Simulation summary

Within r2SCAN, Re4TcC3 (P3m1, no. 156) is found to have a density of 16.47 g/cm³, an energy above competing phases of 38 meV/atom, a cohesive energy of 7.45 eV/atom and a states at Fermi level of 0.24 per eV per atom.

A neutral gallium-site vacancy in FeGaAlSe4 (I-4, no. 82) was studied in r2SCAN, where its change of the net moment by a vacancy equals 0.03 μB.

chalcopyrite BeSiAs2 was studied in r2SCAN, where its density equals 4.09 g/cm³, its energy above competing phases equals -116 meV/atom and its cohesive energy equals 3.84 eV/atom.

Ba3NbVO7(O2) (P1) was studied in r2SCAN, where its net moment equals 0.00 μB per atom.